α-cristobalite SiO2(101) with 4.9 single silanols per nm², N atom (in C8H22HfN3; bonded to 2 H and Hf; accepting an H bond from O) of the adsorbed product of the step O-Hf(NEt2)3* + NH3 → O-Hf(NH2)(NEt2)2* + HNEt2 (earlier: Hf(NEt2)4 binds at O-H and loses NEt2 as HNEt2), coverage 0.61 per nm² / r2SCAN ΔSCF on r2SCAN+rVV10 geometries (remark: not checked against measurements; the product may have lower forms) / core-level N 1s binding-energy shift (relative to N bonded to 3 H in gaseous NH3): -2.14 eV / initial-state part of the N 1s shift (relative to N bonded to 3 H in gaseous NH3): 0.15 eV / final-state (screening) part of the N 1s shift (relative to N bonded to 3 H in gaseous NH3): -2.29 eV